{"formula": "otherwise passivated Si(001)-(2×1):H surface", "case": "reaction Si3H8(g) → Si3H7* + H* (dissociative adsorption) at the two atoms of one dimer (bare Si and bare Si), cell area 2.36 nm²", "xc": "transition-state theory on HSE06-D3(BJ)//r2SCAN+rVV10", "remark": "r2SCAN+rVV10 missed its lab check on barriers", "base-10 logarithm of the forward reaction rate constant (s⁻¹) from the adsorbed complex at 1000 °C": 11.7}